Simulation summary

## Ti diffusion along the Σ13 (431)[-111] STGB in bcc Mo
r2SCAN results
remark: this method missed its lab check
segregation energy referenced to the solute's lowest-energy site in bulk Mo (negative values favor segregation): -0.04 eV